Calculated properties

Q: What does PBEsol give for MgZnSSe (space group Pmm2, no. 25)?
A: The effective mass of electrons is 0.18 m_e.

Q: What does PBEsol give for Sr₄Te₃S (space group Pm3̄m, no. 221)?
A: The calculated E_gap is 1.67 eV.